Computed values

Calculations on CaSbF6 (No. 148) with DFT-r2SCAN yield a heat of formation of -2.99 eV/atom.
Calculations on Hf4NbC5(100) (No. 87) (10.8 Å thin film) with DFT-r2SCAN yield a surface formation energy of 2.53 J/m2.
Calculations on a neutral Te-site vacancy in TeSe2 (No. 5) (24-site supercell) with HSE06+D3(BJ) yield a computed widest DOS gap near the Fermi level E_F of 0.791 eV and a computed HOMO-LUMO energy gap ΔE_HL of 0.000 eV.
With DFT-HSE06, we obtain for a neutral Al-site vacancy in Ca4Cu3Al (No. 25) (32-site supercell) a DOS near E_F (about ±0.4 eV) of 0.539 states/eV per atom.
With optB88-vdW, we obtain for HfZr3Cl8 (Cm) (remark: doubtful) an electron effective mass of 0.69 m_e.
Calculations on a neutral Si interstitial in Ca2Pt3NiSi4 (No. 115) (supercell size: 30 atoms, reference: pure elements) with DFT-HSE06 (remark: doubtful: it includes the strain energy of another functional's geometry) yield an energy of formation of 1.16 eV.
Calculations on Fe2CoSi (No. 139) with SevenNet-0 (machine-learned potential) yield a V/N of 10.9 Å3/atom.
With DFT-PBEsol, we obtain for TaMn2B4(010) (No. 71) (7.8 Å thin film) a net magnetization of 0.52 μ_B/atom.
Calculations on a neutral Al antisite on the Ge site in GeAl2O4 (No. 40) (42-site supercell) with Hartree-Fock yield a net μ_spin per cell of 1 μ_B and a largest single-site spin moment (m_max) of 0.125 μ_B.
Calculations on Zn2GaPN4 (No. 82) with DFT-r2SCAN yield a min. optical phonon freq. at Γ (imag. as negative) of 174.4 cm⁻¹.
Calculations on RbUAuSe3(110) (No. 63) (11.9 Å thin film) with DFT-PBEsol yield an average nearest-neighbour interatomic distance of 2.717 angstrom, a distance between the top and bottom atomic planes of the slab of 10.81 angstrom and a shortest interatomic distance of 2.454 angstrom.
With r2SCAN+SOC, we obtain for Sc4RhPd2Ga (No. 166) (remark: doubtful: it includes the strain energy of another functional's geometry) a heat of formation of -0.90 eV/atom.
With MS-B86bl, we obtain for neutral Kr in an interstitial position in ZnMoO4 (zinc molybdenum oxide) (No. 12) (supercell size: 24 atoms, reference: pure elements) (remark: doubtful: it includes the strain energy of another functional's geometry) an energy of formation of 3.37 eV.
Calculations on PdWP2(11-20) (No. 194) (8.5 Å thin film) with DFT-r2SCAN yield a work function φ of 4.78 eV.
With DFT-r2SCAN, we obtain for Ni4ZnO5(100) (No. 12) (12.8 Å thin film) (remark: not the ground state; doubtful) an ionization potential (IP) of 5.14 eV.
Calculations on BaCuSe2(001) (No. 129) (9.4 Å thin film) with HSE12s yield a DOS near E_F (about ±0.2 eV) of 0.296 states/eV per atom.
Calculations on a sheet of SrGe2As2 with DFT-PBEsol yield an ionization potential (IP) of 4.40 eV.
With N12, we obtain for P incorporated on the N sublattice in Zr3SnN (No. 63) (1-in-6 replacement) a substitution energy E_sub of 0.77 eV.
With DFT-r2SCAN, we obtain for HfCoNiIn(110) (No. 216) (6.6 Å thin film) a computed band-gap energy of 0.00 eV.
Calculations on a neutral Mn-site vacancy in Mg3MnN3 (No. 143) (supercell size: 42 atoms, reference: pure elements) with DFT-PBEsol (remark: doubtful) yield an energy of formation of 3.30 eV.
Calculations on Ca2Mg5Y(100) (No. 139) (13.3 Å thin film) with DFT-PBEsol yield a surface formation energy of 0.75 J/m2.
With AM05, we obtain for the (100) surface of Tl2HgGeTe4 (I-42m) (12.5 Å film) an E_vac − E_CBM of 4.34 eV.
With r2SCAN+rVV10+SOC, we obtain for Ga incorporated on the Au sublattice (next to 2 Si) in Ba2Au3Si (No. 25) (1-in-12 replacement) (remark: doubtful: it includes the strain energy of another functional's geometry) a substitution energy E_sub of 0.16 eV.
Calculations on TaW3Mo4(010) (No. 71) (4.5 Å thin film) with DFT-r2SCAN yield a computed band-gap energy of 0.00 eV.